| Crystal | Space group | System | Functional | Remark | Result |
|---|---|---|---|---|---|
| LiAg(10-10) | R-3m, #166 | 5.1 Å slab | GGA-PBE | - | surface energy 0.7 J/m² |
| GeBi2Te4 | R3m, #160 | 2D form, 1 ML | rSCAN | doubtful: it includes the strain energy of another functional's geometry | formation energy -0.2 eV per atom |